DFT results

Crystal & Symmetry & Case & Theory & Remark & Energy of formation [eV] \\
\hline
Ni$_4$Sb$_4$Sr$_3$ & I$\bar{4}$2m & neutral Sb$_\text{Ni}$, 33-atom cell, from the pure elements & MACE-MPA-0 (machine-learned potential) & - & 1.15 \\
As$_4$In$_7$P$_2$Sb & P1 & neutral V$_\text{As}$ (site 3 of 4), 42-atom cell, from the pure elements & r²SCAN+SOC & doubtful: it includes the strain energy of another functional's geometry & 2.90 \\